Calculated properties

We ran PBEsol on HSE06 geometries on Si on N's site next to a vacancy of N in beta-Si3N4 [P63/m] (charge -1, spin 1/2, on the N site with 3 Si at a mean 1.74 Å and the N site with 3 Si at a mean 1.74 Å, about C1 symmetry, nucleus: Si with 3 Si at 2.17 to 2.21 Å, part of the defect, 2.54 Å from the atom with the most spin) (remark: this charge is never the stable one) and found that its ∫(ρ↑ − ρ↓) dV over the atom's Voronoi cell is 0.102 electrons. We ran PBEsol on r²SCAN geometries on the point defect Ag_W in tungsten mononitride [Pm-3m, #221] (remark: not checked against measurements) and found that its solution energy of Ag relative to bulk Ag and bulk W is 4.66 eV. When gaseous Hf(SH)2 (name: bis(sulfanyl)hafnium) is calculated with ωB97M-V//ωB97X-D3(BJ), the ΔE for cation relaxation from the neutral equilibrium structure is -0.40 eV and the anion relaxation energy (E_relaxed − E_neutral geometry) is -0.10 eV. When Si-O cleavage by aqueous HF/CH3COOH in a Si(OH)3-OSiH3 cluster representing SiO2 (with 3 extra water molecules treated explicitly, 1 mol L⁻¹ preassembled etchant, via an associative pathway) is calculated with ωB97M-V/SMD//B3LYP-D4 (remark: this method missed its lab check), the electronic energy ΔE of transition state 4 (Si–O bond rupture) referenced to the free reactants is -31.4 kJ/mol and the ΔE_elec of the product complex vs. separated reactants is -61.3 kJ/mol. When LuRhGe [Pnma, #62] (r2SCAN-relaxed structure, b < a < c) is calculated with GGA-PBEsol, the product of bulk resistivity and electron mean free path for current along a, with constant mean free path is 30.5 ×10⁻¹⁶ Ω m², the resistivity–mean free path product for transport along b, constant-λ approximation is 17.5 ×10⁻¹⁶ Ω m², the ρ₀λ product along c (constant mean free path approximation) is 26.8 ×10⁻¹⁶ Ω m² and the resistivity times electron mean free path (same λ for all states, from the directional mean of the conductivity) is 23.6 ×10⁻¹⁶ Ω m². We ran ωB97M-V//r²SCAN+rVV10 on BuPO3H2 adsorbed on α-cristobalite SiO2(101) with 4.9 single silanols per nm² (coverage 0.61 per nm², intact) (remark: the same calculation in r2SCAN+rVV10 missed its lab check) and found that its E_ads (negative for stable adsorption) is -1.34 eV. When an O atom (bonded to 2 In and 1 Zn; 3.17 Å from the defect) at an O vacancy (charge 0; the missing O was bonded to 1 In, 1 Ga and 1 Zn; nearest metals In at 1.4 Å, Ga at 1.4 Å, Zn at 2.6 Å, Zn at 3.4 Å and Zn at 3.5 Å) in low-density amorphous InGaZnO4 (5.24 g/cm³) is calculated with HSE06 on r²SCAN geometries (remark: such values missed their lab check; a learned potential made the glass; the sign means little, as η is near 1), the C_Q(¹⁷O) is 5.65 MHz. We ran r²SCAN+rVV10 on a short-circuited NiSi2(001)/HfO2(001)/NiSi2(001) capacitor with a ferroelectric Pca2_1 film and Si-terminated electrodes (film thickness 8 cation planes, fluorite-structured NiSi2 strained in-plane to match the film, atomically sharp interfaces, single-domain state, P measured from cubic fluorite) (remark: not checked against measurements) and found that its principal strain ε_min of the electrode constrained to the film lattice (negative if compressive) is -6.7 % and its maximum in-plane principal strain applied to the electrode to match the film (positive for tension) is -2.8 %. When an N atom (bonded to 2 H and C, and to Hf of the surface; donating an H bond to O) of intact adsorbed BuNH2 on hydroxylated monoclinic HfO2(-111), with 2.3 terminal OH and 2.3 bridging OH per nm² (coverage 0.76 per nm²) is calculated with r²SCAN ΔSCF on r²SCAN+rVV10 geometries (remark: its lab check passed, but had no case like this), the N 1s BE (vs. E_vac of the adsorbate-free surface, one-point calibration to experiment) is 404.56 eV. We ran r²SCAN on an O atom (bonded to 1 In, 1 Ga and 2 Zn; 3.29 Å from the defect) at an O vacancy holding one H (charge -1; as H on metal; the missing O was bonded to 1 In, 1 Ga and 2 Zn; nearest metals Zn at 1.9 Å, Ga at 1.9 Å, In at 2.2 Å, Zn at 2.3 Å and Zn at 3.4 Å) in a-InGaZnO (In:Ga:Zn = 5:1:6) (remark: not checked against measurements; a learned potential made the glass; it may ionize in a larger cell; metals trap two of the electrons, and in HSE06 such forms are almost never as stable as charge +1; without the cell's charged background, about 0.2 eV higher per unit of positive charge; with the core hole its sign may differ) and found that its ΔEB(O 1s, initial state) with respect to the pristine-film O average is 0.22 eV and its O 1s BE shift (initial state only, same atom, defective minus pristine) is 0.15 eV. We ran HSE06 ΔSCF on r²SCAN geometries on a Ga atom (with a share of the trapped electrons; neighbours O at 1.82, 2.00 and 2.01 Å; H at 2.18 Å; nearest metal Ga at 2.46 Å; 1.61 Å from the defect) at an O vacancy holding one H (charge -1; as H on metal; the missing O was bonded to 2 Ga and 1 Zn; nearest metals Ga at 1.6 Å, Ga at 1.7 Å, Zn at 2.1 Å, Zn at 2.6 Å and Zn at 3.5 Å) in amorphous Ga-Zn-O with Ga:Zn = 1:2 (remark: not checked against measurements; a learned potential made the glass; metals trap two of the electrons, and in HSE06 such forms are almost never as stable as charge +1; without the cell's charged background, about 0.2 eV higher per unit of positive charge) and found that its ΔBE(Ga 2p) relative to the Ga mean in the defect-free film is -0.22 eV. We ran HISS on oxygen vacancy near the a-SiO2/a-InGaZnO4 interface (a-SiO2 side, 0.3 Å from interface 1, local coordination 1 In + 1 Si + 1 Zn) (remark: one site in one model; a nearby site is lower; a lower state of another sort isn't counted; not converged with the cell's size; the same calculation in HSE06 missed its lab check) and found that its effective correlation energy U_eff at charge state +1 is -0.61 eV. When gaseous FeF(CO)2 (name: dicarbonylfluoroiron) is calculated with r²SCAN-D4//ωB97X-D3(BJ) (remark: a ground state's spin is unsure), the electronic energy of the doublet relative to the quartet is -0.15 eV. When cyclo[CH2CH2CH2CH2CH2CH2CH2CH2] adsorbed on the Al-terminated (001) surface of θ-CuAl2 is calculated with r²SCAN+rVV10//rev-vdW-DF2 (remark: the same calculation in rev-vdW-DF2 missed its lab check), the adsorption energy (negative values indicate binding) is -0.53 eV and the formation energy w.r.t. CH4(g) + H2(g) is 5.65 eV. We ran transition-state theory on HSE06-D3(BJ)//r²SCAN+rVV10 on the reaction SiH4(g) → SiH3* + H* (dissociative adsorption) at the two atoms of one dimer (bare Si and bare Si) on clean Si(001)-2×1 with a single P atom at the nearest non-bonded equivalent surface site (2.36 nm² surface cell) (remark: r2SCAN+rVV10 missed its lab check on barriers) and found that its log k (base 10, s⁻¹) referenced to the adsorbed state, T = 800 °C is 10.9 and its log k (base 10, s⁻¹) referenced to the adsorbed state, T = 1000 °C is 11.1. We ran scalar-relativistic PBE0 on an isolated pair of neutral B and Re atoms (lowest electronic state found, head-on collision, by centre-of-mass energy) (remark: not checked against measurements) and found that its r_min at 1000 eV is 0.4168 Å and its r_min at 3000 eV is 0.2723 Å. We ran r²SCAN+rVV10 on one H2O molecule in glassy Si4O5N2 (energetically preferred site in one glass model, centered 2.3 Å from the nearest atom of the unperturbed network, closest approach H–O at 1.82 Å) (remark: not checked against measurements; a learned potential made the glass; for the intact gas, which may also react with the glass) and found that its gas insertion energy E_ins (w.r.t. the free gas, negative for binding) is -0.63 eV and its zero-point vibrational energy (ZPVE) correction to the solution energy is 0.13 eV. When a Ga atom (neighbours O at 1.85, 1.85 and 1.95 Å; nearest metal Ga at 3.12 Å; 1.79 Å from the defect) with the most spin in its sphere at an O vacancy (charge +1; the missing O was bonded to 2 Ga and 1 Zn; nearest metals Ga at 1.8 Å, Zn at 2.4 Å, Ga at 3.0 Å, Ga at 3.1 Å and Ga at 3.2 Å) in amorphous Ga-Zn-O with Ga:Zn = 2:1 is calculated with r²SCAN (remark: not checked against measurements; a learned potential made the glass; this method's Ga and In couplings were 30 to 70% too small in two measured radicals; the isotropic part lacks core polarization; this form is never the stable one in HSE06), the ⁶⁹Ga isotropic hyperfine coupling constant is 3353 MHz, the smallest-magnitude principal value of the ⁶⁹Ga hyperfine tensor is 3271 MHz, the ⁶⁹Ga hyperfine tensor eigenvalue of second-largest magnitude is 3273 MHz and the largest-magnitude principal component of the gallium-69 hyperfine interaction is 3516 MHz. When the initial uptake of tricarbonyl(cycloheptatriene)molybdenum after the inhibitor butylphosphonic acid (100 Pa; a layer with a one-molecule gap in each cell wherever it stays) on pair of bare Mo(110) and, as its reference, amorphous SiO2 with 4.1 OH/nm² (precursor partial pressure 10 Pa) is calculated with transition-state theory on r²SCAN+rVV10 (no better than guessing on published processes) (remark: this method missed its lab check on sticking probabilities; first steps on ideal surfaces, not a film's selectivity; one patch of a glass that a learned potential made; the slab has a lower form; this approach missed its lab check on selectivity; uptake on Mo(110) may be too low; uptake on SiO2 may be too high), the orders of magnitude by which uptake on Mo(110) is faster than on SiO2 at 150 °C is -46.2, the orders of magnitude by which uptake on Mo(110) is faster than on SiO2 at 250 °C is -38.0 and the orders of magnitude by which uptake on Mo(110) is faster than on SiO2 at 350 °C is -32.5. When amorphous W2N with one W atom replaced by Cu (avg. over sites) is calculated with PBEsol on r²SCAN geometries (remark: not checked against measurements; a learned potential made the glass; sites were chosen for an easy hop of the host's atom), the binding energy of the solute–V_W pair at neighbouring sites (positive = bound) is -0.13 eV. We ran HSE06 ΔSCF on r²SCAN geometries on the point defect Al_As in aluminium arsenide (charge -2, atom: As with 4 Al at 2.42 to 2.49 Å, 4.1 Å from the defect) (remark: such values missed their lab check) and found that its As 3d core-electron binding energy shift (ΔCEBE) relative to the pristine lattice is -0.72 eV. We ran BEEF-vdW on rev-vdW-DF2 geometries on an ordered monolayer of the alkyne C10H18 (R-C≡CH → RCC* + ½ H2, R = octyl) on adsorbate-free Co(0001) surface (remark: this kind of calculation missed its lab check) and found that its SAM packing density with the lowest energy per adsorbate (3.81 vs 4.76 vs 5.44) is 3.81 molecules/nm². We ran ωB97M-V/C-PCM//B3LYP-D4 on the aqueous reaction Si(NH2)F2-N(SiH3)2 + HF2⁻ (Si–N scission, SiN_x cluster model) (extra explicit waters: 3, etchant: 1 M, mechanism: associative) (remark: this method missed its lab check) and found that its ΔGRC relative to isolated reactants (T = 25 °C) is 33.5 kJ/mol, its activation free energy from the separated reactants to the first transition state (Si–F bond formation) at 25 °C is 40.1 kJ/mol, its ΔG of the first intermediate (adduct) vs. separated reactants at 25 °C is -3.2 kJ/mol, its relative Gibbs energy of TS2 (2 H transfers, 25 °C, separated reactants = 0) is 12.5 kJ/mol, its Gibbs free energy of the second intermediate (adduct) relative to the separated reactants at 25 °C is -16.2 kJ/mol and its Gibbs free energy of TS3 (Si-O bond formation) relative to the separated reactants at 25 °C is -2.4 kJ/mol. When a slab model of the monoclinic ZrO2 (111) surface (P21/c, free-standing, 2 cation layers) (no adsorbates) is calculated with r²SCAN on r²SCAN+rVV10 geometries (remark: not checked against measurements), the surface energy per unit area (mean of both faces) is 1.3 J m-2, the total energy relative to the bulk m-phase (P21/c) is 1012.3 meV per cation and the vacuum-level difference ΔE_vac between the two sides (absolute value) is 0.00 eV.